r2SCAN and r2SCAN+rVV10 gives tetragonal AlGaSb2 (P-4m2) an ordinary refractive index of 3.518 and a refractive index for polarisation parallel to the c-axis of 3.515.